DFT results

rhombohedral CsPrBi2 in R-3m; DFT-PBE; E_form: -0.4 eV per atom
LiReO4 in I41/a; DFT (r2SCAN); E_form: -1.9 eV per atom; vs observed: LiReO4 (phase not stated): formation enthalpy -1060.4 kJ/mol (298.15 K)
monoclinic Sr2CoMnO5 in Cm; DFT (r2SCAN); E_form: -2.3 eV per atom
orthorhombic SrLu2MgO5 in Cmcm; DFT (r2SCAN); E_form: -3.4 eV per atom